Calculations on Tm5Co4Ge10 in P4/mbm with r²SCAN yield a Ge 4p PDOS per atom integrated over occupied states of 2.8 and an occupied Ge 4p band center relative to the Fermi level of -3.33 eV. Calculations on V2InC in P6_3/mmc with r²SCAN yield a C 2p PDOS per atom integrated over occupied states of 3.3 and an occupied C 2p band center relative to the Fermi level of -4.60 eV. Calculations on Hg2AsBr in Pmma with r2SCAN+rVV10 yield a Br 4p PDOS per atom integrated over occupied states of 5.7 and a barycentre of the filled part of the Br 4p band referenced to the valence band edge Ev of -1.79 eV. With r2SCAN+rVV10, we obtain for Rb2PaNpTe4 in P2/m a Np 5f PDOS per atom integrated over occupied states of 4.2, an occupied Np 5f band center relative to the Fermi level of -1.52 eV, a Te 5s PDOS per atom integrated over occupied states of 1.7, an occupied Te 5s band center relative to the Fermi level of -11.53 eV, a Te 5p PDOS per atom integrated over occupied states of 4.6 and an occupied Te 5p band center relative to the Fermi level of -3.21 eV. Calculations on Ba2CdAl7 in P-4m2 with r²SCAN yield a Ba 5p PDOS per atom integrated over occupied states of 5.9, an occupied Ba 5p band center relative to the Fermi level of -13.54 eV, a Cd 4d PDOS per atom integrated over occupied states of 9.9, an occupied Cd 4d band center relative to the Fermi level of -9.20 eV, an Al 3p PDOS per atom integrated over occupied states of 2.5 and an occupied Al 3p band center relative to the Fermi level of -2.71 eV. Calculations on Zr3CoGa3 in C2/m with r²SCAN yield a Zr 4d PDOS per atom integrated over occupied states of 3.0, an occupied Zr 4d band center relative to the Fermi level of -1.66 eV, a Co 3d PDOS per atom integrated over occupied states of 7.8, an occupied Co 3d band center relative to the Fermi level of -2.09 eV, a Ga 4s PDOS per atom integrated over occupied states of 1.1 and an occupied Ga 4s band center relative to the Fermi level of -6.73 eV. With r²SCAN, we obtain for Mn4Pd7Pt in P-1 a Mn 3d PDOS per atom integrated over occupied states of 5.4, an occupied Mn 3d band center relative to the Fermi level of -3.24 eV, a Pd 4d PDOS per atom integrated over occupied states of 9.4, an occupied Pd 4d band center relative to the Fermi level of -2.91 eV, a Pt 5d PDOS per atom integrated over occupied states of 9.1 and an occupied Pt 5d band center relative to the Fermi level of -3.08 eV. With r²SCAN, we obtain for La2Au3Sb in Fmmm a Sb 5s PDOS per atom integrated over occupied states of 1.6, an occupied Sb 5s band center relative to the Fermi level of -9.79 eV, a Sb 5p PDOS per atom integrated over occupied states of 3.8 and an occupied Sb 5p band center relative to the Fermi level of -2.96 eV. With r2SCAN+rVV10, we obtain for C12H8Cl2N2 in P21/c a Cl 3p PDOS per atom integrated over occupied states of 5.1 and a barycentre of the filled part of the Cl 3p band referenced to the valence band edge Ev of -3.24 eV. Calculations on Sr6CoRu2O12 in C2/m with r2SCAN+U yield a Co 3d PDOS per atom integrated over occupied states of 7.1, a barycentre of the filled part of the Co 3d band referenced to the valence band edge Ev of -2.85 eV, a Ru 4d PDOS per atom integrated over occupied states of 5.6, a barycentre of the filled part of the Ru 4d band referenced to the valence band edge Ev of -4.54 eV, an O 2p PDOS per atom integrated over occupied states of 5.1 and a barycentre of the filled part of the O 2p band referenced to the valence band edge Ev of -2.80 eV. Calculations on Ca2InSn3 in Cmmm with r²SCAN yield a Sn 5p PDOS per atom integrated over occupied states of 3.0 and an occupied Sn 5p band center relative to the Fermi level of -2.30 eV. Calculations on Hf6RuSn2 in P-62m with r²SCAN yield a Sn 5p PDOS per atom integrated over occupied states of 3.0 and an occupied Sn 5p band center relative to the Fermi level of -3.12 eV. With r²SCAN, we obtain for Cr5RuRh6 in Immm a Cr 3d PDOS per atom integrated over occupied states of 4.9, an occupied Cr 3d band center relative to the Fermi level of -1.97 eV, a Ru 4d PDOS per atom integrated over occupied states of 7.2, an occupied Ru 4d band center relative to the Fermi level of -3.05 eV, a Rh 4d PDOS per atom integrated over occupied states of 8.2 and an occupied Rh 4d band center relative to the Fermi level of -2.89 eV. With r²SCAN, we obtain for Fe2RhPt in P4/mmm a Fe 3d PDOS per atom integrated over occupied states of 6.4, an occupied Fe 3d band center relative to the Fermi level of -3.78 eV, a Rh 4d PDOS per atom integrated over occupied states of 8.4, an occupied Rh 4d band center relative to the Fermi level of -3.03 eV, a Pt 5d PDOS per atom integrated over occupied states of 9.0 and an occupied Pt 5d band center relative to the Fermi level of -4.04 eV. With r²SCAN, we obtain for Ag2ZnPdF6 in P2_1/c an Ag 4d PDOS per atom integrated over occupied states of 9.9, a barycentre of the filled part of the Ag 4d band referenced to the valence band edge Ev of -1.09 eV, a Zn 3d PDOS per atom integrated over occupied states of 9.9, a barycentre of the filled part of the Zn 3d band referenced to the valence band edge Ev of -4.43 eV, a Pd 4d PDOS per atom integrated over occupied states of 8.4 and a barycentre of the filled part of the Pd 4d band referenced to the valence band edge Ev of -1.91 eV. Calculations on La3ScTe4 in Cmmm with r2SCAN+rVV10 yield a La 5d PDOS per atom integrated over occupied states of 2.3, a La 4f PDOS per atom integrated over occupied states of 0.2, an occupied La 4f band center relative to the Fermi level of -1.96 eV, a Sc 3d PDOS per atom integrated over occupied states of 1.9, an occupied Sc 3d band center relative to the Fermi level of -2.46 eV and a Te 5s PDOS per atom integrated over occupied states of 1.6. Calculations on Sc2Rh5B4 in Fmmm with r²SCAN yield a Sc 3d PDOS per atom integrated over occupied states of 1.6, an occupied Sc 3d band center relative to the Fermi level of -2.52 eV, a Rh 4d PDOS per atom integrated over occupied states of 8.2, an occupied Rh 4d band center relative to the Fermi level of -3.87 eV, a B 2p PDOS per atom integrated over occupied states of 2.4 and an occupied B 2p band center relative to the Fermi level of -4.50 eV. With r²SCAN, we obtain for Ba3In8Al3 in C2/m an Al 3p PDOS per atom integrated over occupied states of 2.2 and an occupied Al 3p band center relative to the Fermi level of -2.70 eV. Calculations on Ba3Pt2Sn4 in C2/m with r²SCAN yield a Sn 5p PDOS per atom integrated over occupied states of 3.2 and an occupied Sn 5p band center relative to the Fermi level of -2.36 eV. Calculations on Mg6ScS8 in Fm-3m with r²SCAN yield a Sc 3d PDOS per atom integrated over occupied states of 1.7, a S 3p PDOS per atom integrated over occupied states of 5.2 and an occupied S 3p band center relative to the Fermi level of -1.93 eV. With r²SCAN, we obtain for DyMoO4Br in P-1 a Br 4p PDOS per atom integrated over occupied states of 5.4 and a barycentre of the filled part of the Br 4p band referenced to the valence band edge Ev of -1.35 eV. With r2SCAN+rVV10, we obtain for KNa2RhBr6 in R3 a K 3p PDOS per atom integrated over occupied states of 6.0, a barycentre of the filled part of the K 3p band referenced to the valence band edge Ev of -12.51 eV, a Rh 4d PDOS per atom integrated over occupied states of 7.8, a barycentre of the filled part of the Rh 4d band referenced to the valence band edge Ev of -1.81 eV, a Br 4p PDOS per atom integrated over occupied states of 5.5 and a barycentre of the filled part of the Br 4p band referenced to the valence band edge Ev of -1.88 eV. Calculations on Ni2Pd6Au3 in P-1 with r²SCAN yield a Ni 3d PDOS per atom integrated over occupied states of 8.6, an occupied Ni 3d band center relative to the Fermi level of -2.16 eV, a Pd 4d PDOS per atom integrated over occupied states of 9.4, an occupied Pd 4d band center relative to the Fermi level of -2.46 eV, an Au 5d PDOS per atom integrated over occupied states of 9.7 and an occupied Au 5d band center relative to the Fermi level of -4.28 eV. Calculations on Sr2ZnGa3Ge4 in P-4m2 with r²SCAN yield a Ge 4s PDOS per atom integrated over occupied states of 1.4, an occupied Ge 4s band center relative to the Fermi level of -8.62 eV, a Ge 4p PDOS per atom integrated over occupied states of 3.1 and an occupied Ge 4p band center relative to the Fermi level of -3.29 eV.